Q: What does BEEF-vdW give for ordered Cs0.5Rb0.5Na2CuS2 in Cmmm?
A: The harmonic mean of the directional hole effective masses is 1.741 m0 and the maximum phonon frequency at Γ (simulation cell) is 401.1 cm⁻¹.

Task: estimate the r²SCAN result for LaHTeS in Pm.
Answer: harmonic mean of the directional hole effective masses 0.659 m0, GH 12.46 GPa, Young's modulus (Voigt–Reuss–Hill average) 32.92 GPa, maximum phonon frequency at Γ (simulation cell) 2616 cm⁻¹, polycrystalline Poisson's ratio ν (Hill average) 0.321 and polycrystalline longitudinal sound velocity 3.178 km s⁻¹

Q: What does r²SCAN give for Ti3Pt3GeSi2 in Imm2?
A: The harmonic mean of the directional hole effective masses is 0.675 m0.

Q: What does SOGGA11 give for Ca6STeSe4 in C2/m?
A: The harmonic mean of the directional hole effective masses is 0.411 m0.

Q: What does SG4 give for LiAgGa2Se4 (lithium silver gallium selenide) in I-4?
A: The harmonic mean of the directional hole effective masses is 0.388 m0.

Q: What does TPSS give for BeHgS2 (beryllium mercury sulfide) in I-42d?
A: The harmonic mean of the directional hole effective masses is 0.516 m0.

Task: estimate the MS0 result for HfSi2C3 in P3m1.
Answer: harmonic mean of the directional hole effective masses 0.510 m0

Task: estimate the r2SCAN+D3(BJ) result for Na2Li2Cd2Se3S in C2.
Answer: harmonic mean of the directional hole effective masses 0.478 m0

Q: What does vdW-DF-cx give for GaIBr in C2/m?
A: The harmonic mean of the directional hole effective masses is 0.820 m0, the GH is 6.34 GPa, the Young's modulus (Voigt–Reuss–Hill average) is 16.00 GPa, the maximum phonon frequency at Γ (simulation cell) is 287.1 cm⁻¹ and the polycrystalline Poisson's ratio ν (Hill average) is 0.263.

Q: What does r²SCAN give for Ca2PtSe in P4/mmm?
A: The harmonic mean of the directional hole effective masses is 0.320 m0.

Q: What does GGA-PBEsol give for ordered ZnSiPSb0.5As0.5 in P1?
A: The harmonic mean of the directional hole effective masses is 0.182 m0, the GH is 45.20 GPa, the Young's modulus (Voigt–Reuss–Hill average) is 113.4 GPa, the maximum phonon frequency at Γ (simulation cell) is 463.4 cm⁻¹, the alloy formation enthalpy from the Cc parent compounds ZnSiPAs and ZnSiPSb is 12.11 meV per atom and the polycrystalline Poisson's ratio ν (Hill average) is 0.254.

Q: What does r²SCAN give for Ca5AsP7 in Cm?
A: The harmonic mean of the directional hole effective masses is 0.660 m0, the maximum phonon frequency at Γ (simulation cell) is 464.0 cm⁻¹ and the alloy formation enthalpy from the C2/m parent compounds Ca5P8 and Ca5As8 is -2.397 meV per atom.

Task: estimate the TASK result for ordered Ga0.5Al0.5BP2 in Amm2.
Answer: harmonic mean of the directional hole effective masses 0.268 m0

Q: What does r2SCAN+SOC give for NbIrSi (niobium iridium silicide) in F-43m (remark: doubtful)?
A: The harmonic mean of the directional hole effective masses is 0.438 m0.

Q: What does r²SCAN give for MgZnSnO4 (magnesium zinc tin oxide) in Imma (remark: doubtful)?
A: The harmonic mean of the directional hole effective masses is 1.679 m0.

Q: What does GGA-PBEsol give for ordered Li0.5Rb0.5NaS in P4mm?
A: The harmonic mean of the directional hole effective masses is 0.867 m0.

Q: What does PBEsol+U give for CuMg2AlTe4 (copper magnesium aluminum telluride) in I-42m?
A: The harmonic mean of the directional hole effective masses is 0.333 m0.

Q: What does r²SCAN give for Cu2HgSiSe4 in I-42m (remark: doubtful: the gap is so narrow that the bands may be inverted)?
A: The harmonic mean of the directional hole effective masses is 0.164 m0.

Task: estimate the GGA-PBEsol result for Sr2TiPtO6 (strontium titanium platinum oxide) in I4/m (remark: doubtful: two programs disagree under PBEsol).
Answer: harmonic mean of the directional hole effective masses 1.808 m0

Task: estimate the r²SCAN result for Sr2Sc2O5 (strontium scandium oxide) in C2/m.
Answer: harmonic mean of the directional hole effective masses 1.457 m0

Q: What does DFT-LDA give for AsTeCl in P63mc?
A: The harmonic mean of the directional hole effective masses is 0.641 m0, the GH is 20.14 GPa, the Young's modulus (Voigt–Reuss–Hill average) is 50.79 GPa, the elastic stiffness c11 is 80.49 GPa and the elastic stiffness c12 is 26.19 GPa.

Task: estimate the r²SCAN result for NaIn2GaI4 in P2/m.
Answer: harmonic mean of the directional hole effective masses 0.263 m0

Task: estimate the BEEF-vdW result for Ca4BiS2Br in I4/mmm.
Answer: harmonic mean of the directional hole effective masses 0.427 m0, GH 26.14 GPa, Young's modulus (Voigt–Reuss–Hill average) 64.05 GPa, elastic stiffness c11 88.49 GPa, elastic stiffness c12 16.48 GPa and elastic stiffness c13 15.92 GPa

Task: estimate the HSE result for Ba2MgS2BrCl in I4mm.
Answer: harmonic mean of the directional hole effective masses 0.775 m0 and alloy formation enthalpy from the I4/mmm parent compounds Ba2MgS2Br2 and Ba2MgS2Cl2 1.293 meV per atom